First-principles data

Co1 Nb1 Si1 [P-62m] by PBEsol (remark: doubtful) -> phonon resistivity ρ_ph perpendicular to c at T = 300 K 217.6 μΩ-cm, ρ_ph(300 K) along c 87.30 μΩ-cm, λ 0.380, mean free path of electrons at 300 K 1.939 nm
Cu1 O6 Sc3 [P-1], (010) biaxial strain, ε = +3% by r²SCAN -> strain energy 20.29 meV per atom, mean in-plane stress σ_∥ (positive = tensile) 9.527 GPa
Ba1 Br1 Cl1 H1 [Pm], at 2 GPa by PBEsol -> lowest zone-center optical phonon frequency (negative if imaginary) 48.13 1/cm
CoFe8 [I4/mmm] by PET-OMat-S (machine-learned potential) -> stiffness matrix element C44 165.9 GPa, Voigt-Reuss-Hill Poisson ratio ν_VRH 0.013, longitudinal wave speed c_L in a polycrystal 4.240 km s⁻¹, isotropic aggregate V_S 2.978 km s⁻¹, Debye temperature from elastic constants 437.4 K
In3Al2Sb5 [I-4m2] by PET-OMat-S (machine-learned potential) -> V/N 33.9 Å³ per atom
ZnB2GeO6 [R-3] by HSE06 -> lowest zone-center optical phonon frequency (negative if imaginary) 168.7 1/cm
In2SeS [R3m] by PET-MAD-S 1.6+D3(BJ) (machine-learned potential) (remark: without LO-TO splitting) -> maximum zone-center phonon frequency (no LO-TO splitting) 278 1/cm
As1 Ga3 In1 Sb3 [Pmm2] by HSE06 -> V/N 28.7 Å³ per atom
Au1 Ba2 Cu1 O4 [P4/mmm], (100) biaxial strain, ε = -1% by PBEsol (remark: without LO-TO splitting) -> maximum zone-center phonon frequency (no LO-TO splitting) 605 1/cm
Ag2 Bi1 Cl6 In1 [R3] by PBEsol -> lowest zone-center optical phonon frequency (negative if imaginary) 39.59 1/cm, orientationally averaged electronic relative permittivity ε_r,∞ 4.802, long-wavelength index of refraction (isotropic average) 2.191, signed birefringence (n_ε − n_ω) -0.020
oxygen [P4_2/mnm] by r2SCAN+D3(BJ) -> magnetization M 1.00 μ_B/atom
Cd1 Sn1 [Pm-3m] by vdW-DF3-opt2 -> formation energy from the elements 0.08 eV/atom